First-principles data

At the PET-OMat-S (machine-learned potential) level, zinc-blende AlAs [F-43m, #216] (uniaxial [111] strain of -3%) shows an energy relative to the unstrained structure of 8.204 meV per atom and a uniaxial stress (tension positive) of -3.728 GPa.
According to r2SCAN, 2H-ZnS (-3% biaxial strain parallel to (11-20), zero out-of-plane strain) has a theoretical bandgap energy of 3.17 eV. Experimentally, unstrained ZnS (2H, P63mc) has a band gap of 3.91 eV (2 K, gap at Gamma).
According to r2SCAN, SrGaSnH [P3m1, #156] (remark: without LO-TO splitting) has a maximum zone-center phonon frequency (no LO-TO splitting) of 1252 1/cm.
At the PBEsol level, ScNi₂Si₂ [I4/mmm, #139] shows a volume of 13.6 Å^3/atom.